First-principles data

Formula	Space group	Case	Functional	Result
W2Mo2Se3Te5	Pm	Te-site As (site 3 of 5), 1 in 10	r²SCAN+D3(BJ)	average DOS within approximately ±0.4 eV of the Fermi level 0.285 states/eV per atom
HfZrTi2O8	I-4	neutral vacant O site (site 2 of 2), 24-atom cell, from the pure elements	SevenNet-l3i5 (machine-learned potential)	ΔEf 5.48 eV
Pb2HfZrO6	Pmm2	-	DFT-PBE	calculated band-gap energy 2.22 eV
Bi3V3N8	Pm	-	DFT-PBE	cell length a 8.031 angstrom; lattice parameter b 3.326 angstrom; c-axis lattice parameter 9.223 angstrom
BiTeI	P63mc	sheet, 2 layers	r²SCAN+D4	conduction-band effective mass 0.29 m0
RbGaF4	I-4m2	-	DFT (LDA)	cell length a 7.451 angstrom; c-axis lattice parameter 3.442 angstrom; calculated density 4.018 g/cm3; mean nearest-neighbor separation 1.967 angstrom; shortest nearest-neighbor distance 1.816 angstrom
BaSO3	Pnma	-	optB88-vdW	harmonic mean of the directional hole effective masses 3.362 m0
Mg2SSe (110) surface	P4/mmm	8.0 Å film	r²SCAN+rVV10	electron affinity χ 2.83 eV